Simulation summary

compound & symmetry & system & functional & remark & work function [eV] \\
\hline
SmCoSb2 & P4/nmm & (100) surface, 4.3 Å film & vdW-DF2 & - & 4.3 \\
PdTaZn$_{2}$(110) surface & P4/mmm, #123 & 6.1 Å thick film & r2SCAN+SOC & doubtful: the k-mesh, or the interpolation on it, may be too coarse & 4.5 \\
Ge$_{2}$Ir$_{2}$U(100) surface & P4/nmm, #129 & 4.1 Å thick film & PBEsol & not the ground state & 3.8 \\
CrF$_{6}$Na(001) surface & Fm-3m, #225 & 8.1 Å thick film & LDA & doubtful & 7.7 \\